First-principles data

With r²SCAN+D3(BJ), we obtain for HSbSe2 (C2/m, no. 12) a volume of 23.4 Å³/atom. With LDA, we obtain for Co2BaSi (P6_3/mmc, no. 194) a volume of 18.7 Å³/atom.